| compound | space group | system | functional | electron affinity [eV] |
|---|---|---|---|---|
| CdZnSSe | Pmn21 | (100) surface, 4.0 Å thick | DFT (r2SCAN) | 3.4 |